Simulation summary

At the ωB97M-V without VV10//ωB97X-D3(BJ) level, gaseous TiI4 (name: titanium tetraiodide) (remark: not checked against measurements) shows a mean electronic polarisability at zero frequency of 27.1 Å^3.
At the ωB97M-V without VV10//ωB97X-D3(BJ) level, gaseous ZnO (name: zinc monoxide) (remark: not checked against measurements; spin-contaminated) shows a mean electronic polarisability at zero frequency of 6.63 Å^3.
According to ωB97M-V without VV10//ωB97X-D3(BJ), gaseous SiCl (name: chlorosilylidyne radical) (remark: not checked against measurements) has a mean electronic polarisability at zero frequency of 7.32 Å^3.
At the ωB97M-V without VV10//ωB97X-D3(BJ) level, gaseous FNO (name: nitrosyl fluoride) (remark: not checked against measurements) shows a mean electronic polarisability at zero frequency of 2.49 Å^3.
At the ωB97M-V without VV10//ωB97X-D3(BJ) level, gaseous SrBr2 (name: strontium dibromide) (remark: not checked against measurements) shows a mean electronic polarisability at zero frequency of 11.7 Å^3.
At the ωB97M-V without VV10//ωB97X-D3(BJ) level, gaseous Sn(SH) (name: (sulfanyl)tin) (remark: not checked against measurements) shows a mean electronic polarisability at zero frequency of 10.8 Å^3.
At the ωB97M-V without VV10//ωB97X-D3(BJ) level, gaseous Ge(hmds) (name: (bis(trimethylsilyl)amido)germanium) (remark: not checked against measurements) shows a mean electronic polarisability at zero frequency of 24.6 Å^3.
According to ωB97M-V without VV10//ωB97X-D3(BJ), gaseous SiH3(hmds) (name: (bis(trimethylsilyl)amino)silane) (remark: not checked against measurements) has a mean electronic polarisability at zero frequency of 23.0 Å^3.
According to ωB97M-V without VV10//ωB97X-D3(BJ), gaseous Mg(NH2)(OiPr) (name: amido(isopropoxo)magnesium) (remark: not checked against measurements) has a mean electronic polarisability at zero frequency of 11.2 Å^3.
According to ωB97M-V without VV10//ωB97X-D3(BJ), gaseous AlH2(OSiMe3) (name: dihydrido(trimethylsiloxo)aluminium) (remark: not checked against measurements) has a mean electronic polarisability at zero frequency of 13.8 Å^3.
At the ωB97M-V without VV10//ωB97X-D3(BJ) level, gaseous GaMe(O2CH) (name: (formato)(methyl)gallium) (remark: not checked against measurements) shows a mean electronic polarisability at zero frequency of 9.50 Å^3.
According to ωB97M-V without VV10//ωB97X-D3(BJ), gaseous PtF4 (name: platinum tetrafluoride) (remark: not checked against measurements) has a mean electronic polarisability at zero frequency of 6.58 Å^3.
At the ωB97M-V without VV10//ωB97X-D3(BJ) level, gaseous MoS3 (name: molybdenum trisulfide) (remark: not checked against measurements) shows a mean electronic polarisability at zero frequency of 16.1 Å^3.
According to ωB97M-V without VV10//ωB97X-D3(BJ), gaseous NHMe (name: methylaminyl radical) (remark: not checked against measurements) has a mean electronic polarisability at zero frequency of 3.61 Å^3.
According to ωB97M-V without VV10//ωB97X-D3(BJ), gaseous SnO2 (name: tin dioxide) (remark: not checked against measurements) has a mean electronic polarisability at zero frequency of 6.15 Å^3.
At the ωB97M-V without VV10//ωB97X-D3(BJ) level, gaseous Si(CF3)2 (name: bis(trifluoromethyl)silicon) (remark: not checked against measurements) shows a mean electronic polarisability at zero frequency of 8.94 Å^3.